[DFT-PBEsol] rhombohedral Al4AuCaGe2 (R-3m, #166), neutral antisite Ge on the Au sublattice, 32-atom supercell, elemental reference states: formation energy E_f = 1.86 eV
[DFT (r2SCAN)] trigonal AsBiHg(11-20) (P3m1, #156), thickness t = 6.1 Å: surface energy σ = 0.30 J/m²
[rSCAN] monoclinic BaBr4H2Sr (Pm, #6): harmonic mean of the directional hole effective masses = 3.211 mₑ
[BLYP] IrLaSn3, thin film exposing the (100) face, approximately 10 Å thick, indexed in the ordered unit cell, with Al on the outermost Sn sites: vacuum work function = 3.26 eV
[DFT (r2SCAN)] O4SiZn2 phase II, Si-site In, substitution level 1/4: total spin moment m_s of the cell = 1 μ_B, highest spin magnetic moment among all atomic sites = 0.130 μ_B
[TM] trigonal Ag3In3Ni4 (P-3m1, #164), neutral Ni vacancy (site 2 of 2), 30-atom supercell, elemental reference states (remark: doubtful: it includes the strain energy of another functional's geometry): formation energy E_f = 0.20 eV
[r2SCAN+D3(BJ)] tetragonal BaKO6Ta2 (I4/mmm, #139), O-site C, substitution level 1/18: density of states within about 0.4 eV of the Fermi energy = 0.114 states/eV per atom
[PET-OMAD-S (machine-learned potential)] triclinic Bi2Pd2Sr (P-1, #2), neutral Sr vacancy, 30-atom supercell, elemental reference states: formation energy E_f = 3.04 eV
[HSE12s] tetragonal AuLa2Sb4 (P-4m2, #115), Sb-site Sn (site 2 of 3), Sn doping level: 25%: density of states within about 0.4 eV of the Fermi energy = 0.432 states/eV per atom
[DFT (r2SCAN)] NbMo2Se2Te4 (P3m1), I substituting for Te (site 3 of 4), 1 in 16 (remark: doubtful: the cells may differ in a second way, such as a distortion that only some of them made, so their differences needn't come from the stated change): density of states within about 0.4 eV of the Fermi energy = 0.401 states/eV per atom
[DFT (r2SCAN)] D019 Fe3Ge, Fe-site Co, substitution level 1/18: density of states within about 0.4 eV of the Fermi energy = 0.544 states/eV per atom, spin polarization ratio near the Fermi energy = -22.53 %, total spin moment m_s of the cell = 42.57 μ_B, highest spin magnetic moment among all atomic sites = 2.540 μ_B
[MACE-MPA-0 (machine-learned potential)] Ag3Cu2 (R-3m), Mg substituting for Ag (next to 12 Ag), 1 in 21: substitution energy = -0.61 eV
[SevenNet-0 (machine-learned potential)] tetragonal FO4Rb3 (I4/mmm, #139): formation energy = -1.32 eV atom⁻¹
[SG4] trigonal C4Hf3Mo3Nb2 (P3m1, #156): density of states within about 0.4 eV of the Fermi energy = 0.700 states/eV per atom
[DFT (LDA)] tetragonal Co2NiRh (I4/mmm, #139) (remark: doubtful: it includes the strain energy of another functional's geometry): formation energy = 0.10 eV atom⁻¹
[DFT-PBEsol] tetragonal Hf4MgZn(110) (P4/mmm, #123), thickness t = 8.9 Å: computed E_gap = 0.00 eV